Li<sub>4</sub>I<sub>3</sub>Br (Pm-3m, no. 221); r2SCAN meta-GGA (remark: doubtful: it includes the strain energy of another functional's geometry); energy of mixing from LiBr and LiI in the Fm-3m structure: 18.96 meV/atom